Formula	Space group	Functional	Heat of formation [eV atom⁻¹]
La₂FeIr₄Sn₃	#115	GGA-PBEsol	-0.5
Na2AgF3	P-3m1	GGA-PBEsol	-2.1